GaInSe₂, two-dimensional structure, using the InGaS₂ cell parameters
functional: DFT-PBE
remark: doubtful
E_vac − E_CBM: 4.04 eV

As2S3, sheet, on the lattice of As2Se3
functional: RPBE+D3
E_vac − E_CBM: 4.83 eV

W₂Se₃S, two-dimensional structure, strained +4.8% along both in-plane axes
functional: DFT-r2SCAN
remark: doubtful
E_vac − E_CBM: 4.37 eV

MoSeTe, two-dimensional structure, strained +4.8% along both in-plane axes
functional: DFT-r2SCAN
remark: doubtful
E_vac − E_CBM: 4.98 eV

PTeAsSe₂, two-dimensional structure
functional: revPBE+D3(BJ)
remark: doubtful
E_vac − E_CBM: 4.51 eV

SnPbI₆, two-dimensional structure, strained +2.4% along both in-plane axes
functional: DFT (LDA)
E_vac − E_CBM: 5.51 eV

Sn2CO2, sheet, +6% biaxial strain in its plane
functional: DFT-PBEsol
E_vac − E_CBM: 6.12 eV

zirconium disulfide (ZrS₂), two-dimensional structure
functional: DFT (LDA)
E_vac − E_CBM: 5.48 eV

Sb₂Ge₃O₉, two-dimensional structure
functional: LAK
E_vac − E_CBM: 1.82 eV

Ti₂Se₃S, two-dimensional structure, strained +4.5% along both in-plane axes
functional: DFT-PBE
E_vac − E_CBM: 5.64 eV

WSSe, two-dimensional structure, strained -1% along both in-plane axes
functional: HSE03
remark: doubtful
E_vac − E_CBM: 3.17 eV

H₂FeO₂, two-dimensional structure
functional: DFT-HSE06
E_vac − E_CBM: 1.06 eV

tin telluride (SnTe), two-dimensional structure
functional: DFT-PBE
E_vac − E_CBM: 3.40 eV

Zr₂P₂ClBr, two-dimensional structure
functional: DFT-PBEsol
remark: doubtful
E_vac − E_CBM: 4.04 eV

PbSn₃O₄, two-dimensional structure, in-plane uniaxial ε = -0.8%, ⊥ shortest lattice translation
functional: DFT-PBEsol
remark: doubtful
E_vac − E_CBM: 2.69 eV

gold(I) iodide (AuI), two-dimensional structure
functional: DFT-PBE
E_vac − E_CBM: 2.92 eV